{"formula": "GaCl3 adsorbed on a free monolayer of MoS2", "case": "coverage 0.72 per nm², intact", "xc": "HSE06-D3//r2SCAN+rVV10", "remark": "not checked against measurements; counts from the monomer, though the vapour can be largely dimers", "adsorption energy (negative if bound) [eV]": -0.96}
{"formula": "gas-phase dissociative ionization e⁻ + SiCl(OMe) → SiCl + OCH3⁺ (rearranged) + 2 e⁻", "xc": "CCSD(T)//ωB97X-D3(BJ)", "remark": "not checked against measurements", "thermochemical threshold energy at 0 K [eV]": 11.98}